Benchmark for PrPt (Cmcm)

Formation energy
- calculated, r2SCAN+rVV10: -1.174 eV/atom
- calculated, r2SCAN: -1.224 eV/atom
- calculated, PBEsol: -1.034 eV/atom
- measured: -206.9 kJ/mol, or -1.072 eV/atom (formation enthalpy, 298 K, high temperature calorimetry)